the second transition state in the aqueous cleavage of the Si-O bond of Si(OH)3-OSi(CH3)3 (a cluster model of a silylated oxide or low-k film) by HF with H3O⁺, 3 further explicit waters, etchant at 1 mol/L, its parts already together, associative path; at this point: H transfer by B3LYP-D4/C-PCM => r(Si–O_leaving) 1.774 angstrom, imaginary frequency magnitude 535 1/cm
a 5-atom Mg cluster on bare monoclinic HfO2(-111), lowest form found, unreacted with the surface by rev-vdW-DF2 (remark: the same calculation in r2SCAN+rVV10 missed its lab check; a cluster changed between flat and heaped in this method) => energy per atom relative to the bulk metal 0.38 eV, mean adsorption energy per atom relative to free atoms (positive = exothermic) 0.99 eV, dissociation energy into adsorbed 3-atom and 2-atom clusters 0.74 eV
galena (PbS) (Fm-3m), interstitial Si by DFT-HSE06 => d_NN(Si–S) at q = +4 2.13 angstrom, d_NN(Si–S) at q = +2 2.14 angstrom
activated complex in the gas-phase protolytic reaction between Ta(CH3O)3Cl2 and CH3OH that yields Ta(CH3O)4Cl and HCl, singlet path by ωB97X-D3(BJ) => imaginary frequency magnitude 91 1/cm, net charge of the first reactant fragment from Hirshfeld population analysis 0.03 e
wurtzite ZnO (P63mc), N on O's site, charge +1, 2 unpaired electrons, no free-carrier scattering, 1e20 defects/cm³, averaged over directions by HSE06 (partly with r²SCAN force constants) + T-matrix and Boltzmann transport (remark: the same calculation in r2SCAN missed its lab check on dopants that give free carriers; the defect's scattering is probably a little low; leaves out scattering by the defect's spin or reorientation; from a small supercell, whose images affect the defect strongly) => κ_lat at 300 K with the defect modeled as a pure force-constant perturbation 24.7 W/m-K
w-aluminum nitride, Y_Al–Zr_Al center, in its lowest form at each charge by DFT-r2SCAN (remark: not checked against measurements) => lowest principal value of the force dipole tensor at defect charge q = 0 (positive when it dilates the crystal) 18.4 eV, second-largest principal component of the elastic dipole tensor for charge state 0 (positive if the defect expands the lattice) 34.0 eV, elastic dipole tensor, max. principal value (q = 0, > 0 for expansion) 36.4 eV
ZrSiO4 (I41/amd), vacancy of Zr next to interstitial H, charge -3, atom: Zr with 8 O at 1.98 to 2.44 Å, 3.5 Å from the defect by DFT-r2SCAN => QTAIM atomic charge of Zr in the ground state 2.73 e, shift in the QTAIM atomic charge of Zr from its value in the defect-free crystal -0.02 e
amorphous Al2O3 bearing F, in a rearranged configuration, one impact of a neutral 15 eV Ar atom, incident along the normal, on a line that passes 1.32 Å from F 0.7 Å above the top and 1.45 Å from Al 0.5 Å below the top, slab at 0 K by r²SCAN molecular dynamics (remark: not checked against measurements; one trajectory, not a mean; a learned potential made the glass) => final number of broken substrate bonds 0.00
hydroxylated bixbyite In2O3 (111) surface at a bridging-OH density of 3.4 nm⁻², etch step *In + *OH + HBr(g) → *In-Br + H2O(g) (HBr turning OH into H2O), 1.78 nm² cell by r²SCAN+rVV10 (remark: not checked against measurements; a better way to the gas may need less) => desorption energy E_des of the volatile product 1.05 eV
reaction H2* → 2 H* on Si-terminated TaSi2(10-12) precovered with 15.7 H per nm², 1.53 nm² cell by harmonic transition-state theory on optB88-vdW//rev-vdW-DF2 (remark: the same calculation in rev-vdW-DF2 missed its lab check on clean surfaces' barriers; the surface itself rearranges; the layer rearranges into a lower form than its reference; the layer has a lower arrangement that the search missed; counts from the reactant's rearranged layer; the search may have missed a lower arrangement of the layer; DFT didn't follow the whole path) => decadic logarithm of the forward rate coefficient in s⁻¹ at 200 °C -2.0, decadic logarithm of the forward rate coefficient in s⁻¹ at 300 °C 0.0, decadic logarithm of the forward rate coefficient in s⁻¹ at 400 °C 1.4
non-crystalline ZnSnO3, reaction Zn-O + NH3 → Zn-NH2 + H-O of one molecule with one Zn-O bond, at one 1.91 Å bond picked as typical, with the attacked Zn bonded to 4 O, and the leaving O to 2 Zn and 1 Sn at angles of 103° and 117° to the bond by r²SCAN+rVV10 (remark: this method missed its lab check on reaction energies; a learned potential made the glass; other bonds change too; the search is unsure in glasses with a metal; includes a lasting rearrangement of the glass) => ΔE_r with respect to the isolated gas molecule and the empty glass host (exothermic if < 0) 1.03 eV
Ge(111):H (1 H per topmost Ge), ordered monolayer of the alkyne C10H18 (Ge-H* + R-C≡CH → Ge-CH=CHR*, R = octyl) by rev-vdW-DF2 (remark: not checked against measurements; a small difference, which magnifies errors) => incremental reaction energy per added molecule (3.61 → 4.81 nm⁻², negative if exothermic) -2.8 eV
hexagonal gallium nitride, Sc_Ga–N_i center, net spin 1 μB at charge 0 and 0 μB at charge -1 by DFT-r2SCAN (remark: such values missed their lab check) => reorganization energy in charge state 0, from the optimized geometry of charge state -1 0.90 eV, mean number of phonons emitted (Huang–Rhys factor) on relaxing in charge state 0 from the charge -1 geometry 32, ħΩ (charge 0, 0/-1 configuration coordinate) 25 meV, reorganization energy in charge state -1, from the optimized geometry of charge state 0 0.84 eV, mean number of phonons emitted (Huang–Rhys factor) on relaxing in charge state -1 from the charge 0 geometry 18, ħΩ (charge -1, 0/-1 configuration coordinate) 43 meV
hydroxylated monoclinic ZrO2(-111), with 4.5 bridging OH per nm², reaction O-AlMe(OiPr)* + H2O → O-Al(OH)(OiPr)* + CH4 (co-reactant's ligand exchange; following O-H* + AlMe2(OiPr) → O-AlMe(OiPr)* + CH4; the grafted Al is bonded to two O of the surface), 1.33 nm² cell by r²SCAN+rVV10 => slab HOMO energy vs. vacuum before reaction -6.43 eV, vacuum-aligned lowest empty level of the slab before the surface reaction -2.05 eV, Δμ_⊥ per cell (TS minus unreacted surface, positive toward vacuum) 0.18 e Å
Mg/V co-substituted wurtzite AlN with cation-site fractions of 8.33% Mg and 4.17% V, stress-free, one quasi-random Al42Mg4V2N48 cell by HSE06 on r²SCAN+rVV10 geometries (remark: this method missed its lab check) => calculated electronic band gap (counting any defect levels) 2.85 eV
amorphous In-Ga-Zn-O (In:Ga:Zn = 4:1:1), In atom (neighbours O at 2.07, 2.14, 2.19, 2.25, 2.29, 2.37 and 2.55 Å; nearest metal In at 3.02 Å), defect-free, quenched sample 7 by LAK ΔSCF on r²SCAN geometries (remark: not checked against measurements; a learned potential made the glass) => In 3d chemical shift in binding energy, referenced to the average of all In sites in the defect-free film -0.09 eV